Calculated properties

[DFT-r2SCAN] Rh4Zr11B25 [P-3m1]: shear modulus = 188 GPa, tensile modulus = 447 GPa
[r²SCAN+U] LiMg2AlV4O8 [I4/mmm]: shear modulus = 114 GPa, tensile modulus = 282 GPa
[r²SCAN+rVV10] Ru3GaAs2 [P212121]: shear modulus = 59 GPa, tensile modulus = 158 GPa
[DFT-r2SCAN] Nb4Au2N3 [R-3m]: shear modulus = 102 GPa, tensile modulus = 268 GPa
[DFT-r2SCAN] NiWB [P-62m]: shear modulus = 176 GPa, tensile modulus = 449 GPa
[DFT-r2SCAN] Ge2Sb [C2/m]: shear modulus = 25 GPa, tensile modulus = 62 GPa
[DFT-r2SCAN] Mg4Ag11Be [I4/mmm]: shear modulus = 22 GPa, tensile modulus = 61 GPa
[r²SCAN+U] Co2O3 [C2/m]: shear modulus = 63 GPa, tensile modulus = 166 GPa
[r²SCAN+rVV10] La2BiS [R-3m]: shear modulus = 37 GPa, tensile modulus = 93 GPa
[DFT-PBEsol] RuPdBe2 [Pmma]: shear modulus = 103 GPa, tensile modulus = 267 GPa
[r²SCAN+U] Cr7Al7TlGeSb8O48 [C2]: shear modulus = 111 GPa, tensile modulus = 287 GPa
[r²SCAN+rVV10] tricopper arsenide [P6_3/mmc]: shear modulus = 32 GPa, tensile modulus = 88 GPa
[DFT-r2SCAN] NaSr4GdYAlB6O18 [P1]: shear modulus = 46 GPa
[r²SCAN+rVV10] ReNbO6 [P2_1]: shear modulus = 38 GPa, tensile modulus = 92 GPa
[r²SCAN+U] CaFeMoSb2P6O24 [R3]: shear modulus = 46 GPa, tensile modulus = 115 GPa
[DFT-r2SCAN] TiGeBi [P4/nmm]: shear modulus = 71 GPa, tensile modulus = 171 GPa
[DFT-r2SCAN] SrLiAs [P6_3/mmc]: shear modulus = 37 GPa, tensile modulus = 85 GPa
[DFT-r2SCAN] Ta4Hf2Sr2N9 [C2/m]: shear modulus = 112 GPa, tensile modulus = 283 GPa
[DFT-r2SCAN] Zr2Sc2GeS8 [C2/m]: shear modulus = 30 GPa, tensile modulus = 72 GPa
[DFT-r2SCAN] Zr3KTe2 [P4/mmm]: shear modulus = 32.3 GPa, tensile modulus = 81.2 GPa
[DFT-r2SCAN] Ir4Si3Te [P2_1/c]: shear modulus = 43 GPa, tensile modulus = 105 GPa
[r²SCAN+rVV10] Al2Be3ZnAg2Te8 [P-4]: shear modulus = 25 GPa, tensile modulus = 65 GPa
[DFT-r2SCAN] IrOs2P6 [Pnnm]: shear modulus = 145 GPa, tensile modulus = 354 GPa
[r²SCAN+rVV10] Mo3MgS4 [P1]: shear modulus = 48 GPa, tensile modulus = 121 GPa